First-principles data

Within r²SCAN, an In atom (bonded to 6 O; 3.63 Å from the defect) at interstitial H (charge +1; as a hydroxyl; nearest metals Zn at 2.3 Å, In at 2.5 Å, In at 2.6 Å, Ga at 2.8 Å and Zn at 3.0 Å) in amorphous InGaZnO4 (remark: not checked against measurements; a learned potential made the glass; without the cell's charged background, about 0.2 eV higher per unit of positive charge; with the core hole its sign may differ) is found to have an initial-state indium 1s core-electron binding energy minus its mean value in the film without defects of 0.22 eV and an In 1s binding energy shift in the initial-state approximation, relative to the same atom without the defect of 0.06 eV.